Q: What does r2SCAN ΔSCF on r2SCAN+rVV10 geometries give for a surface Cu atom (bonded to 9 Cu, and to 2 C of the adsorbate; 0.1 Å above the adsorbate-free surface's top heavy atom) beside the adsorbed product of the step RuCp2 → Ru(C5H5)* + C5H5* on bare Cu(111) (coverage 1.14 per nm²) (remark: its lab check passed, but had no case like this; the product may have lower forms)?
A: The core-level Cu 2p3/2 binding energy (from the Fermi level, calibrated to one measured line) is 932.73 eV, the core-level Cu 2p3/2 binding-energy shift (relative to the substrate's own line) is -0.07 eV, the initial-state part of the Cu 2p3/2 shift (relative to the substrate's own line) is -0.17 eV and the final-state (screening) part of the Cu 2p3/2 shift (relative to the substrate's own line) is 0.10 eV.

Q: What does HSE06+rVV10 on r2SCAN+rVV10 geometries give for single Nb atom on freestanding pristine monolayer 1H-MoTe2 (remark: not checked against measurements; the top is a crossing of two electronic states; assumes that the spin changes freely)?
A: The barrier to pass through the sheet from its deepest site is 4.33 eV.

Task: estimate the harmonic transition-state theory on r2SCAN+rVV10//rev-vdW-DF2 result for the reaction Rh(CH3NC(CH3)NCH2)* → Rh* + CH3NC(CH3)NCH2* on Al/Rh-terminated RhAl(110) (remark: the same calculation in rev-vdW-DF2 missed its lab check on barriers; an earlier saddle may be higher).
Answer: log10 of the forward rate constant in s⁻¹ (200 °C) 8.0, log10 of the forward rate constant in s⁻¹ (300 °C) 8.7, log10 of the forward rate constant in s⁻¹ (400 °C) 9.3 and log10 of the backward rate constant in s⁻¹ (300 °C, per site at unit coverages) 9.1

Task: estimate the r2SCAN + Boltzmann transport with a constant relaxation time result for I (iodine) in Immm, no. 71 (r2SCAN-optimized geometry with lattice parameters a < b < c) (remark: this method missed its lab check on Hall coefficients for a constant mean free path; without dispersion, so weakly bound layers or chains may lie too far apart; the lattice has imaginary phonons at 295 K in one or more functionals; a component's sign depends on the scattering that is assumed; so anisotropic that a polycrystal's value can lie far from the mean; numerically unsure, as it hardly conducts in one direction).
Answer: ordinary weak-field Hall coefficient at 295 K (negative if electron-like) (field along a) 6.47 ×10⁻¹⁰ m³/C, ordinary weak-field Hall coefficient at 295 K (negative if electron-like) (field along b) -0.396 ×10⁻¹⁰ m³/C, ordinary weak-field Hall coefficient at 295 K (negative if electron-like) (field along c) 0.759 ×10⁻¹⁰ m³/C and ordinary weak-field Hall coefficient at 295 K (negative if electron-like) (averaged over directions) 2.28 ×10⁻¹⁰ m³/C

Task: estimate the r2SCAN+rVV10 result for Hf(NEt2)4 adsorbed on bare Ru(0001) (adsorbed as the whole molecule, 0.63 per square nanometre).
Answer: net Bader charge on the adsorbate 0.03 e and work function change on adsorption -1.84 eV

Task: estimate the GGA-PBEsol result for vacancy-mediated carbon diffusion on the nitrogen sublattice in B1 zirconium mononitride (path: the lowest for long-range travel) (remark: a rival form or path lies close; not checked against measurements).
Answer: migration barrier at a hydrostatic volume change of -1.5% 4.845 eV, migration barrier at a hydrostatic volume change of +1.5% 4.614 eV, migration barrier at -2% biaxial strain in the (001) plane in the most favourable orientation 4.611 eV, migration barrier at +2% biaxial strain in the (001) plane in the most favourable orientation 3.951 eV, migration barrier at -1% strain under uniaxial stress along [100] in the most favourable orientation 4.544 eV and migration barrier at +1% strain under uniaxial stress along [100] in the most favourable orientation 4.560 eV

Task: estimate the binary-encounter-Bethe (BEB) theory on Hartree-Fock orbitals with an ωB97M-V threshold result for gaseous CoOBr2 (name: dibromooxocobalt) (remark: not checked against measurements; its ionization threshold is unsure; Hartree-Fock's electronic state may differ from DFT's).
Answer: electron-impact ionization rate coefficient (Maxwellian electrons, kT = 2 eV) 2e-16 m³/s, electron-impact ionization rate coefficient (Maxwellian electrons, kT = 3 eV) 2e-15 m³/s, electron-impact ionization rate coefficient (Maxwellian electrons, kT = 5 eV) 1.4e-14 m³/s and electron-impact ionization rate coefficient (Maxwellian electrons, kT = 10 eV) 7.6e-14 m³/s

Q: What does r2SCAN+rVV10 give for individual Mg atom on free-standing graphene with a pore-6 defect (six atoms of one ring removed) and 6 O substitutionals on the rim sites (in its adsorbed configuration) (remark: this method missed its lab check)?
A: The distance from the sheet's mid-plane is 2.50 Å.

Q: What does PBE0-D3(BJ)//ωB97X-D3(BJ) give for the dissociation of LuF3 into LuF2 and F in the gas phase (remark: not checked against measurements)?
A: The bond dissociation energy at 0 K is 6.26 eV.

Q: What does RPBE//rev-vdW-DF2 give for the reaction CH3NHCH2CH2* → CH3NHCH2CH* + H* on Ni/Si-terminated NiSi(111)?
A: The activation barrier from the adsorbed reactant is 1.71 eV.

Q: What does rev-vdW-DF2 give for the reaction CH2C(O)CHCCH* → CH2C(O)CHC* + CH* on Mo(110) (remark: not checked against measurements)?
A: The reaction energy (each species adsorbed separately) is -0.28 eV.

Task: estimate the r2SCAN+rVV10 on rescaled r2SCAN geometries result for oxygen interstitial migration in titanium aluminum nitride TiAlN2 in I41/amd, no. 141 (stable configuration: substitutional O on the N sublattice plus the ejected N atom) (remark: not checked against measurements).
Answer: migration barrier for diffusion in three dimensions (without zero-point energy) 2.57 eV and migration barrier for diffusion in three dimensions (with zero-point energy from r2SCAN) 2.57 eV

Task: estimate the r²SCAN result for an In atom (neighbours O at 2.07, 2.09, 2.15, 2.26 and 2.27 Å; nearest metal Zn at 3.09 Å; 5.61 Å from the defect) at an O vacancy (charge +1; the missing O was bonded to 2 In and 1 Ga; nearest metals In at 2.0 Å, In at 2.1 Å, Ga at 2.3 Å, Ga at 3.5 Å and In at 3.8 Å) in a-InGaZnO4 model prepared by cooling at 270 K/ps (remark: a learned potential made the glass; this form is never the stable one in HSE06).
Answer: net s spin on the atom (in its PAW sphere) 0.002 electrons, net p spin on the atom (in its PAW sphere) 0.001 electrons and net d spin on the atom (in its PAW sphere) 0.001 electrons

Task: estimate the GGA-PBEsol result for pseudomorphic molybdenum on rhodium (110) (remark: the same calculation in r2SCAN+rVV10 missed its lab check on wetting).
Answer: energy per atom to add monolayer 1 from the unstrained bulk metal (negative if it wets) 0.05 eV, energy per atom to add monolayer 2 from the unstrained bulk metal 0.30 eV, energy per atom to add monolayer 3 from the unstrained bulk metal 0.32 eV, change in surface energy from the first monolayer, against the bulk metal 0.07 J/m², binding energy per atom of the first monolayer against free atoms (positive if bound) 7.07 eV and energy per atom to bury the first monolayer under the substrate's top layer -0.68 eV

Q: What does HSE give for N on O's site in amorphous In-Ga-Zn oxide (In:Ga:Zn = 4:1:1) (at an O site originally bonded to In at 2.07 Å, In at 2.10 Å, In at 2.23 Å) (remark: a learned potential made the glass; not checked against measurements, and a related check on crystals missed; one site in one model)?
A: The transition level above valence band (+1/-1) is 2.09 eV.

Q: What does transition-state theory on HSE06-D3(BJ)//r2SCAN+rVV10 give for the reaction Si3H8(g) → Si2H5* + SiH3* (dissociative adsorption) at the two atoms of one dimer (bare Si and bare Si) on silicon (001)-2x1 passivated with chlorine except at the sites involved (simulation cell of area 2.36 nm²) (remark: r2SCAN+rVV10 missed its lab check on barriers)?
A: The log10 of the rate constant of crossing the barrier in s⁻¹ (from the adsorbed state, 800 °C) is 10.1 and the log10 of the rate constant of crossing the barrier in s⁻¹ (from the adsorbed state, 1000 °C) is 10.3.